{"formula": "bixbyite indium oxide", "sg": "Ia-3", "case": "Cr replacing In (Cr_In), In site in a shell of 6 O, mean radius 2.18 Å, charge states +1 and 0 with net moments of 2 μB and 3 μB respectively, the +1 state being metastable", "xc": "DD-r2SCAN", "remark": "such values missed their lab check", "vertical emission energy for radiative electron capture at charge state +1 [eV]": 1.36, "vertical absorption energy for exciting an electron from the defect at charge 0 to the conduction band [eV]": 3.25}
{"formula": "monoclinic HfO2", "sg": "P21/c", "case": "interstitial Hf, net spin 1 μB at charge +1 and 0 μB at charge 0, in a metastable form at charge +1", "xc": "DD-r2SCAN", "remark": "such values missed their lab check", "vertical emission energy for radiative electron capture at charge state +1 [eV]": 0.61, "vertical absorption energy for exciting an electron from the defect at charge 0 to the conduction band [eV]": 2.15}
{"formula": "HZO", "sg": "Pc", "case": "Zr vacancy (V_Zr), spin state with total moment 1 μB for defect charge -3 and 0 μB for defect charge -4, metastable form of the defect at charge -4", "xc": "DD-r2SCAN", "remark": "one charge is never the lowest (negative U); such values missed their lab check", "vertical emission energy for radiative electron capture at charge state -3 [eV]": 2.35, "vertical absorption energy for exciting an electron from the defect at charge -4 to the conduction band [eV]": 5.62}
{"formula": "β-silicon nitride", "case": "Nb replacing Si (Nb_Si), spin-polarized, total moment 1 μB at charge state 0 and 2 μB at charge state -1", "xc": "DD-r2SCAN", "remark": "such values missed their lab check", "vertical emission energy for radiative electron capture at charge state 0 [eV]": 1.70, "vertical absorption energy for exciting an electron from the defect at charge -1 to the conduction band [eV]": 3.41, "E_em for hole capture at q = -1 (vertical, if radiative) [eV]": 3.54, "vertical optical transition energy for hole ionization at q = 0 [eV]": 5.25}
{"formula": "alpha-Al2O3", "sg": "R-3c", "case": "Ir on Al's site, net spin 2 μB at charge +2 and 1 μB at charge +1", "xc": "DD-r2SCAN", "remark": "such values missed their lab check", "vertical emission energy for radiative electron capture at charge state +2 [eV]": 7.12, "vertical absorption energy for exciting an electron from the defect at charge +1 to the conduction band [eV]": 9.27, "E_em for hole capture at q = +1 (vertical, if radiative) [eV]": 0.88, "vertical optical transition energy for hole ionization at q = +2 [eV]": 3.03}
{"formula": "gallium nitride", "case": "Sb replacing N (Sb_N), spin-polarized, total moment 1 μB at charge state +1 and 0 μB at charge state 0", "xc": "r²SCAN", "remark": "such energies were too low in their lab check", "vertical emission energy for radiative electron capture at charge state +1 [eV]": 1.36, "vertical absorption energy for exciting an electron from the defect at charge 0 to the conduction band [eV]": 2.20, "E_em for hole capture at q = 0 (vertical, if radiative) [eV]": 0.16, "vertical optical transition energy for hole ionization at q = +1 [eV]": 1.00}
{"formula": "silicon", "case": "complex formed by S on a lattice site and a Ni interstitial (S_Si–Ni_i), spin state with total moment 0 μB for defect charge 0 and 1 μB for defect charge -1, metastable form of the defect at charge 0", "xc": "r²SCAN", "remark": "it has rearranged away from the named sites; such energies were too low in their lab check", "vertical emission energy for radiative electron capture at charge state 0 [eV]": 0.15, "vertical absorption energy for exciting an electron from the defect at charge -1 to the conduction band [eV]": 0.31, "E_em for hole capture at q = -1 (vertical, if radiative) [eV]": 0.46, "vertical optical transition energy for hole ionization at q = 0 [eV]": 0.63}
{"formula": "alpha-quartz SiO2", "sg": "P3221", "case": "Al on Si's site, net spin 1 μB at charge 0 and 0 μB at charge -1", "xc": "DD-r2SCAN", "remark": "such values missed their lab check", "vertical emission energy for radiative electron capture at charge state 0 [eV]": 5.71, "vertical absorption energy for exciting an electron from the defect at charge -1 to the conduction band [eV]": 9.01, "E_em for hole capture at q = -1 (vertical, if radiative) [eV]": 1.57, "vertical optical transition energy for hole ionization at q = 0 [eV]": 4.88}
{"formula": "m-zirconia", "case": "Ru replacing Zr (Ru_Zr), spin-polarized, total moment 3 μB at charge state +1 and 2 μB at charge state 0", "xc": "r²SCAN", "remark": "the host also self-traps holes; such energies were too low in their lab check", "E_em for hole capture at q = 0 (vertical, if radiative) [eV]": 0.80, "vertical optical transition energy for hole ionization at q = +1 [eV]": 2.23}
{"formula": "4H-silicon carbide", "case": "O replacing C (O_C), at the k site of the C sublattice, magnetization 1 μB (charge state +1) and 0 μB (charge state 0), metastable geometry in charge state +1", "xc": "r²SCAN", "remark": "such energies were too low in their lab check", "vertical emission energy for radiative electron capture at charge state +1 [eV]": 0.28, "vertical absorption energy for exciting an electron from the defect at charge 0 to the conduction band [eV]": 2.04, "E_em for hole capture at q = 0 (vertical, if radiative) [eV]": 0.57, "vertical optical transition energy for hole ionization at q = +1 [eV]": 2.33}
{"formula": "zinc blende SiGe", "case": "S replacing Si (S_Si), ordered alloy, total magnetic moment 0 μB for q = +2 and 1 μB for q = +1", "xc": "HSE", "remark": "such energies were too low in their lab check", "vertical emission energy for radiative electron capture at charge state +2 [eV]": 0.64, "vertical absorption energy for exciting an electron from the defect at charge +1 to the conduction band [eV]": 0.71, "E_em for hole capture at q = +1 (vertical, if radiative) [eV]": 0.38, "vertical optical transition energy for hole ionization at q = +2 [eV]": 0.45}
{"formula": "indium phosphide", "case": "Ga replacing P (Ga_P), spin state with total moment 0 μB for defect charge +4 and 1 μB for defect charge +3, metastable form of the defect at charge +3", "xc": "DD-r2SCAN", "remark": "it has rearranged away from the named sites; one charge is never the lowest (negative U); such values missed their lab check", "vertical emission energy for radiative electron capture at charge state +4 [eV]": 0.93, "vertical optical transition energy for hole ionization at q = +4 [eV]": 0.55}